DFT results

tetragonal O₄RhTa [I4₁md, tetragonal]
functional: Boltzmann equation in r2SCAN
share of the lattice thermal conductivity that is tunnelling between modes at 300 K by the Boltzmann equation in r2SCAN: 2.50 %
ratio of the best direction's lattice thermal conductivity to the worst's at 300 K by the Boltzmann equation in r2SCAN: 1.02
lattice thermal conductivity in its worst direction at 300 K by the Boltzmann equation in r2SCAN: 15.35 W/(m K)
mean width of the phonons, as a share of their frequency, at 300 K by the Boltzmann equation in r2SCAN: 1.00 %
mean lattice thermal conductivity at 300 K by the Boltzmann equation in r2SCAN: 15.46 W/(m K)

rhombohedral KNdO₂ [R3̄m, rhombohedral]
functional: r2SCAN
bulk modulus: 78 GPa

Hf3ZnN [Cmcm]
functional: r2SCAN, with independent particles
film's extinction coefficient k at 365 nm: 2.01
film's refractive index n at 365 nm: 2.39

rhombohedral CoFe₈ [R3̄, rhombohedral], double counting: fixed, bands: r2scan, kelvin: 600
functional: r2SCAN+DMFT at 600 K with a fixed double counting
resistivity's change with a tenth of the assumed scattering rate: 12 %
paramagnet's power factor at 600 K by DMFT: 0.0 μW/(cm K²)
paramagnet's electronic thermal conductivity at 600 K by DMFT: 21.0 W/(m K)

hexagonal NbTi₈ [P6/mmm, hexagonal]
functional: r2SCAN+rVV10
largest atomic moment: 0.60 μB
magnetisation: 0.00 T
size of the spin polarisation at Fermi level: 0.00 %
lead of parallel spins over the best other order: -8 meV per magnetic atom

orthorhombic Cd₂MgTe₃ [Imm2, orthorhombic], temperature: 300, mass of: Cd, mass: 200.6
functional: Boltzmann equation in r2SCAN, with Cd's mass set to 200.6
mean lattice thermal conductivity at 300 K by the Boltzmann equation in r2SCAN, with one element's mass changed: 3.51 W/(m K)
lattice thermal conductivity in its best direction at 300 K by the Boltzmann equation in r2SCAN, with one element's mass changed: 3.87 W/(m K)
lattice thermal conductivity in its worst direction at 300 K by the Boltzmann equation in r2SCAN, with one element's mass changed: 3.12 W/(m K)
ratio of the best direction's lattice thermal conductivity to the worst's at 300 K by the Boltzmann equation in r2SCAN, with one element's mass changed: 1.24
mean lattice thermal conductivity with one isotope of each element at 300 K by the Boltzmann equation in r2SCAN, with one element's mass changed: 3.56 W/(m K)
mean width of the phonons, as a share of their frequency, at 300 K by the Boltzmann equation in r2SCAN, with one element's mass changed: 2.01 %

zinc-blende CdS [F-43m], (100) surface
functional: r2SCAN+rVV10
surface energy: 0.74 J/m²

triclinic O₃SiSr [P1̄, triclinic]
functional: r2SCAN
density: 3.84 g/cm³
energy above competing phases: 16 meV/atom
cohesive energy: 6.25 eV/atom
measured: O3SiSr (monoclinic, C2/c): density 3.65 g/cm³

2H-NbS₂ [P6₃/mmc, hexagonal]
functional: r2SCAN
contrast of the reflectance between polarisations at 633 nm: 10 points

hexagonal CrI₃ [P6₃/mcm, hexagonal]
functional: r2SCAN+U+rVV10
share of the heat-carrying phonons' scattering that is by four-phonon collisions at 300 K by the Boltzmann equation in r2SCAN+U: 21.6 %
free path beyond which half of the heat is carried at 300 K by the Boltzmann equation in r2SCAN+U: 28.4 nm

tetragonal GaNi₆Ti [P4/mmm, tetragonal], (111) surface plane
functional: r2SCAN
surface energy: 2.46 J/m²

cubic N₃Sc₃Zr [I4̄3m, cubic], (310) surface plane
functional: r2SCAN
work function: 2.67 eV

monoclinic AlCl₄Ga [P2₁/c, monoclinic]
functional: a calculation of effective masses (r2SCAN on HSE06's structure, without spin-orbit coupling)
holes' distance to the next band at their edge: 0.11 eV

B2 AlRu [Pm3̄m, cubic], (310) surface plane
functional: r2SCAN
surface energy: 2.71 J/m²

monoclinic AsNiTa₂ [P2₁/m, monoclinic]
functional: r2SCAN
width of the hyperbolic range of photon energy: 0.00 eV
chroma C*: 3
lightness L*: 75.7
redness a*: 3
yellowness b*: 2
least plasma energy over polarisations: 2.83 eV

triclinic As₂S₄Sr [P1, triclinic]
functional: DD-r2SCANH with spin-orbit coupling
computed band gap: 2.46 eV